Computed values

With vdW-DF2, we obtain for MeSH adsorbed on bare W(110) (molecular adsorption, coverage 0.88 nm⁻²) (remark: at best metastable, as a reacted form is lower in r2SCAN+rVV10) a shortest bond from adsorbate S to surface W of 2.54 Å.